Computed values

When an O atom (bonded to 1 In and 2 Ga; 3.02 Å from the defect) at interstitial H (charge +1; as a hydroxyl; nearest metals Zn at 2.6 Å, Ga at 2.7 Å, In at 2.7 Å, Zn at 2.7 Å and Zn at 2.8 Å) in a-InGaZnO4 cooled at a rate of 270 × 10¹² K/s is calculated with DFT (r2SCAN) (remark: such values missed their lab check; a learned potential made the glass), the ¹⁷O quadrupolar coupling constant C_Q is 4.37 MHz and the EFG tensor asymmetry is 0.10.